[r²SCAN] (100) Pd8Ge surface (space group I4/mmm), Pd2Ge-terminated, with 3 Pd beneath: work function = 4.72 eV
[r²SCAN] (10-10) ScMgAu2Zn2 surface (space group P-3m1), AuZn-terminated, with AuZn beneath: work function = 4.01 eV
[r²SCAN] (001) double perovskite Sr2YIrO6 surface (space group P21/c), terminated by 2 O, with YIr beneath: work function = 3.74 eV
[r²SCAN] (111) antiperovskite Y3InC surface, C-terminated, with Y3In beneath: work function = 3.17 eV
[r²SCAN] (001) Pt2PdAl surface (space group Fmmm), PtPd-terminated, with PtAl beneath: work function = 4.94 eV
[r²SCAN] Cr3C2 (space group Pnma), (001) surface, ending in Cr over Cr and C: work function = 4.58 eV
[r²SCAN] Ti5Ge (space group Cmmm), (110) surface, ending in Ti over Ti, Ti, Ti and Ge: work function = 3.58 eV
[r²SCAN] Zr2InN (space group P63/mmc), (0001) surface, ending in Zr over N: work function = 4.49 eV
[r²SCAN] (10-10) NaPt3B surface (space group P6/mmm), B-terminated, with 4 Pt beneath: work function = 5.48 eV
[r²SCAN] (100) B-phase VO2 surface, O-terminated, with V and 2 O beneath: work function = 5.22 eV; vs measured: VO2 (P21/c): work function 4.81 eV
[r²SCAN+rVV10] (101) KEuCu2Te4 surface (space group P4mm), Te-terminated, with Cu beneath: work function = 4.63 eV
[r²SCAN] La2Pd4P3 (space group I-4m2), (101) surface, ending in half a plane of La over Pd: work function = 2.87 eV
[r²SCAN] (001) HfTi4N4 surface (space group I4/m), HfTi4N4-terminated, with HfTi4N4 beneath: work function = 2.80 eV
[r²SCAN] (101) BaCu9Ge4 surface (space group I4/mcm), Ba-terminated, with Cu2Ge beneath: work function = 2.99 eV
[r²SCAN] (100) CaCu4P2 surface (space group P42/mnm), P-terminated, with Cu beneath: work function = 4.69 eV
[r²SCAN] (100) TiCuGe surface (space group Pnma), Ti-terminated, with Cu beneath: work function = 3.04 eV
[r²SCAN] (001) LaZnIn5 surface (space group P4/mmm), LaIn-terminated, with 2 In beneath: work function = 2.66 eV
[r²SCAN] (110) Zr5AlSn2 surface (space group I4/mcm), Zr2Sn2-terminated, with 2 Zr beneath: work function = 4.14 eV
[r²SCAN] (100) filled beta-manganese Mo3Co2N surface, Mo-terminated, with Co beneath: work function = 4.35 eV
[r²SCAN] (-112) MgZr6N surface (space group P-1), terminated by 3 Zr, with MgN beneath: work function = 3.51 eV
[r²SCAN] Ho2CuGe6 (space group Amm2), (001) surface, ending in Ho over Ge: work function = 2.53 eV
[r²SCAN] (101) HoFe4Al8 surface (space group I4/mmm), Al-terminated, with Al and Fe2Al2 beneath: work function = 4.22 eV
[r²SCAN] Ba9Nb10O30 (space group P-1), (010) surface, ending in O (out of NbO2) over Ba (out of BaO), 2 O (out of NbO2), BaO, NbO2, BaO, NbO2, BaO, NbO2 and BaO: work function = 2.24 eV
[r²SCAN] (101) Ca5MgZn2 surface (space group I4/mcm), Ca-terminated, with Ca and Zn beneath: work function = 2.68 eV